With DFT-PBEsol, we obtain for the (110) surface of TiIrCoAl in P4mm (10.6 Å film) a work function of 4.60 eV. Calculations on Mn₂CuGe in P4/mmm with DFT (LDA) yield a density of states within about 0.4 eV of the Fermi level of 0.713 states/eV per atom, a spin polarisation near the Fermi level of -22.88 % and a largest spin moment on one atom of 2.599 μB. With HSE06+D3(BJ), we obtain for a nanosheet of monoclinic vanadium(IV) telluride in C2/m (1 layer) (remark: doubtful: it includes the strain energy of another functional's geometry) a formation energy of -0.28 eV per atom. With DFT-PBEsol, we obtain for the (110) surface of Ti4InGa in C2/m (11.4 Å film) a surface energy of 2.00 J/m². Calculations on a neutral Ge-on-Cr antisite in V₆CrGe in Pm3̄ (32-atom cell) with v2-sregTM yield a density of states within about 0.4 eV of the Fermi level of 0.974 states/eV per atom. Calculations on LaSeO₃F in P2₁/m with DFT-HSE06 yield a calculated smallest direct gap of 5.929 eV. With DFT (LDA), we obtain for the (110) surface of Y2NiZn in P4/mmm (4.8 Å film) a calculated band gap of 0.00 eV. With DFT-PBEsol, we obtain for UPt₂Sn in P6₃/mmc a formation energy of -0.44 eV per atom.